Computed values

4H-SiC (space group P6<sub>3</sub>mc, no. 186), complex of C-site Cl and F in an interstitial position, 4H, charge state +1, S = 1/2, C(h) site, approx. C1 symmetry; hybrid DFT (HSE06); total carbon spin population: 0.25 electrons; total chlorine spin population: 0.02 electrons; total fluorine spin population: 0.01 electrons; total silicon spin population: 0.72 electrons